crystal & space group & system & functional & remark & result \\
\hline
YNbO2Se2 & P-4m2 & - & DFT-PBE & - & lowest ω_opt(Γ) (< 0 if imaginary) -103.7 cm⁻¹ \\
FeS & P4/nmm & - & PBE+D3(BJ) & - & ρλ figure of merit for basal-plane transport 12.94 10⁻¹⁶ Ω m²; ρ_0λ along c 139.8 10⁻¹⁶ Ω m² \\
WReSTe3 & P3m1 & - & PBE+D3(BJ) & - & near-Fermi-level density of states (DOS, window half-width ≈ 0.2 eV) 0.506 states/eV per atom \\
AlCoO3 (aluminum cobalt oxide) & Pm-3m, cubic & - & revPBE & - & magnetic moment per atom 0.13 μB/atom \\
Ta4PI & P4mm, tetragonal & - & rev-vdW-DF2 & doubtful & near-Fermi-level density of states (DOS, window half-width ≈ 0.2 eV) 0.619 states/eV per atom \\
Be-Pd compound Be2Pd3 & Fmmm, orthorhombic & - & DFT-PBE & doubtful: it relaxed to a cell whose proportions differ from the given one's by over 8% & enthalpy of formation -0.55 eV per atom \\
CdHgSeTe & Pmm2, orthorhombic & - & DFT (LDA) & - & mass density 7.072 g cm⁻³; nearest-neighbor distance averaged over all atoms 2.673 Å; a-axis lattice constant 4.426 Å; length of lattice vector b 4.431 Å; length of lattice vector c 6.221 Å; avg. NN distance at the Hg site (4 neighbors) 2.716 Å \\
Au-Ag-In compound AuAg2In & P3m1, trigonal & (11-20) plane strained biaxially by -2.4% & PET-OMat-S (machine-learned potential) & - & energy relative to the unstrained structure 1.305 meV/atom; average in-plane normal stress (+ tensile, − compressive) -0.222 GPa \\